At the r2SCAN+rVV10 level, Mg adatom on free-standing single-layer 1T-PtSe2 with a V_Pt monovacancy (at the transition state for passing through) (remark: the spin state depends on the k-mesh) shows a Hirshfeld moment of Mg of 0.07 μB and a net spin moment of 0.0 μB.
At the DFT-HSE06 level, a Mg substitutional on Al paired with a Zn substitutional on Al (Mg_Al–Zn_Al) in wurtzite aluminum nitride (charge 0, spin 1, about Cs symmetry, nucleus: Al with 4 N at 1.88 to 1.89 Å, 1.88 Å from the atom with the most spin, mean of 2 alike) (remark: the isotropic part lacks core polarization) shows a principal ²⁷Al hyperfine value (smallest in size) of -11.5 MHz, a principal ²⁷Al hyperfine value (middle in size) of -13.0 MHz and a principal ²⁷Al hyperfine value (largest in size) of -13.2 MHz.